Simulation summary

* Ta2AgCo3Ni2 in Cmmm: MACE-MPA-0 (machine-learned potential) lowest optical phonon at the zone centre (negative if imaginary) 102.7 cm⁻¹
* LiCdBN2 in I-4m2, #119: DFT-PBEsol (remark: without LO-TO splitting) top optical phonon 1681 cm-1
* Al3B4N6As in R3m: TPSS computed band gap 0.0 eV
* NiAgBr6 in C2/m, #12, fixed PdAgBr6 cell: rev-vdW-DF2 density of states within about 0.2 eV of the Fermi level 0.580 states/eV per atom